r2SCAN+rVV10 gives monoclinic Sc$_2$Na$_3$SbTe$_6$ (space group #12) an electron density of states mass of 2.3 m_e, an effective density of conduction states at 300 K of 8.7e+19 per cm³, a distance to the next conduction band of 0.02 eV, a hole mass of 0.86 m_e, a hole density of states mass of 3.5 m_e and an effective density of valence states at 300 K of 1.6e+20 per cm³. r2SCAN+U predicts that Zn3Mn6O16 (space group P21) has an electron density of states mass of 9.6 m_e, an effective density of conduction states at 300 K of 7.5e+20 per cm³, a distance to the next conduction band of its spin of 0.00 eV, a distance to the conduction bottom of the other spin of 2.44 eV, a hole mass of 12 m_e and a hole density of states mass of 6.7 m_e. r2SCAN predicts that triclinic Zr$_2$ON$_2$ (space group #1) has an electron density of states mass of 0.71 m_e, an effective density of conduction states at 300 K of 1.5e+19 per cm³, a distance to the next conduction band of 0.63 eV, a hole mass of 1.7 m_e, a hole density of states mass of 2.7 m_e and an effective density of valence states at 300 K of 1.1e+20 per cm³. r2SCAN gives orthorhombic PuY$_2$CeO$_8$ (space group #47) an electron density of states mass of 6.1 m_e, an effective density of conduction states at 300 K of 3.7e+20 per cm³, a distance to the next conduction band of its spin of 0.39 eV, a hole mass of 2.7 m_e, a hole density of states mass of 3.4 m_e and an effective density of valence states at 300 K of 1.6e+20 per cm³. r2SCAN predicts that orthorhombic CoK$_3$H$_6$ (space group #62) has an electron density of states mass of 1.1 m_e, an effective density of conduction states at 300 K of 2.8e+19 per cm³, a distance to the next conduction band of 0.05 eV and a distance to the next valence band of 0.00 eV. r2SCAN+rVV10 gives monoclinic UPb$_3$Tl$_2$S$_6$ (space group #12) an electron density of states mass of 2.9 m_e, an effective density of conduction states at 300 K of 1.2e+20 per cm³, a distance to the next conduction band of its spin of 0.00 eV, a hole mass of 22 m_e, a hole density of states mass of 17 m_e and an effective density of valence states at 300 K of 1.7e+21 per cm³. r2SCAN+U predicts that tetragonal K$_2$VO$_8$P$_2$ (space group #100) has an electron density of states mass of 28 m_e, an effective density of conduction states at 300 K of 3.6e+21 per cm³, a distance to the next conduction band of its spin of 0.00 eV, a hole mass of 6.1 m_e, a hole density of states mass of 8.7 m_e and an effective density of valence states at 300 K of 6.5e+20 per cm³. r2SCAN gives α-NbBiO$_4$ an electron density of states mass of 3.2 m_e, an effective density of conduction states at 300 K of 1.4e+20 per cm³, a distance to the next conduction band of 0.00 eV, a hole mass of 3.5 m_e, a hole density of states mass of 4.1 m_e and an effective density of valence states at 300 K of 2.1e+20 per cm³. r2SCAN+rVV10 predicts that triclinic C$_{13}$H$_{15}$ClO (space group #2) has an electron density of states mass of 5.8 m_e, an effective density of conduction states at 300 K of 3.5e+20 per cm³, a distance to the next conduction band of 0.09 eV, a hole mass of 12 m_e, a hole density of states mass of 9.4 m_e and an effective density of valence states at 300 K of 7.2e+20 per cm³. r2SCAN+U predicts that cubic SnNiRb$_2$F$_6$ (space group #225) has an electron density of states mass of 7.7 m_e, an effective density of conduction states at 300 K of 5.4e+20 per cm³, a distance to the next conduction band of its spin of 0.00 eV, a hole mass of 1.5 m_e, a hole density of states mass of 2.9 m_e and an effective density of valence states at 300 K of 1.2e+20 per cm³. r2SCAN predicts that cubic RuTlCs$_2$F$_6$ (space group #225) has an electron density of states mass of 14 m_e, an effective density of conduction states at 300 K of 1.3e+21 per cm³, a distance to the next conduction band of its spin of 1.29 eV, a distance to the conduction bottom of the other spin of 1.25 eV, a hole mass of 35 m_e and a hole density of states mass of 21 m_e. r2SCAN predicts that tetragonal CuLiO (space group #139) has an electron density of states mass of 0.98 m_e, an effective density of conduction states at 300 K of 2.4e+19 per cm³, a distance to the next conduction band of 1.20 eV, a hole mass of 3.3 m_e, a hole density of states mass of 3.0 m_e and an effective density of valence states at 300 K of 1.3e+20 per cm³.